r2SCAN gives monoclinic Ag₅TeO₄ [No. 12] an electric field gradient Vzz at Te of -32.4 ×10²¹ V/m² and a Te quadrupolar asymmetry parameter ηQ of 0.35. r2SCAN+U shifted to the HSE06 gap predicts that monoclinic MgFeGa₄O₈ [No. 8] has a static refractive index n(0) of 1.92, an optical dielectric constant of 3.67, an optical constant n at 589 nm of 1.96, a Δn (long-wavelength limit) of 0.007, a birefringence at 589 nm of 0.006 and a direct-transition absorption onset at α = 1 × 10⁴ cm⁻¹ of 3.68 eV. r2SCAN gives tetragonal La₂AgAu₃Ge₄ [No. 115] an interband imaginary permittivity ε″ at 0.5 eV of 71, an interband imaginary permittivity ε″ at 0.75 eV of 41, an interband imaginary permittivity ε″ at 1 eV of 29, an interband imaginary permittivity ε″ at 1.25 eV of 19, an interband imaginary permittivity ε″ at 1.5 eV of 18 and an interband imaginary permittivity ε″ at 2 eV of 20. r2SCAN gives Na4Sc3US8 [R-3m] a theoretical SOC-corrected band gap of 0.00 eV.